DFT results

Q: What does PBEsol on r²SCAN+rVV10 geometries give for rutile TiO2 with 2 In for Ti and 2 Sb for Ti in 8 formula units (lowest arrangement found, stress-free, space group C2/m, the ideal rutile cell's axes a ≤ b) (remark: not checked against measurements)?
A: The mean Born effective charge of Sb along a is 6.13 e, the mean Born effective charge of Sb along b is 6.13 e, the mean Born effective charge of Sb along c is 5.06 e, the mean Born effective charge of O along a is -2.51 e, the mean Born effective charge of O along b is -2.51 e and the mean Born effective charge of O along c is -2.93 e.